DFT results

| formula | space group | theory | bulk elastic modulus [GPa] |
|---|---|---|---|
| PrO(NO3) | Pcca | r²SCAN+D4 | 62 |